Calculated properties

BaGeSc (space group P4/nmm) | r2SCAN+rVV10 | mean Bader charge (Ba) 0.98 e | mean Bader charge (Sc) 1.38 e | mean Bader charge (Ge) -2.36 e
RhTa2W (space group P4/mmm) | r2SCAN meta-GGA | mean Bader charge (Ta) 0.99 e | mean Bader charge (W) -0.72 e | mean Bader charge (Rh) -1.27 e
Ca5LaMg6 (space group Immm) | r2SCAN meta-GGA | mean Bader charge (Ca) 1.21 e | mean Bader charge (La) 0.55 e | mean Bader charge (Mg) -1.10 e
Ba2K2NpO6 (space group C2/m) | r2SCAN+U | mean Bader charge (K) 0.84 e | mean Bader charge (Ba) 1.55 e | mean Bader charge (Np) 2.74 e | mean Bader charge (O) -1.25 e
Ni5Pt6Sn (space group Immm) | r2SCAN meta-GGA | mean Bader charge (Ni) 0.40 e | mean Bader charge (Pt) -0.52 e | mean Bader charge (Sn) 1.09 e
MgZrSb (space group I4/mmm) | r2SCAN meta-GGA | mean Bader charge (Mg) 1.51 e | mean Bader charge (Zr) 0.54 e | mean Bader charge (Sb) -2.05 e
La4CoBi (space group C2/c) | r2SCAN meta-GGA | mean Bader charge (La) 0.86 e | mean Bader charge (Co) -1.83 e | mean Bader charge (Bi) -1.61 e
Ge2Mg3Ru3Si (space group P-62m) | r2SCAN meta-GGA | mean Bader charge (Mg) 1.63 e | mean Bader charge (Ru) -1.08 e | mean Bader charge (Ge) -0.95 e | mean Bader charge (Si) 0.26 e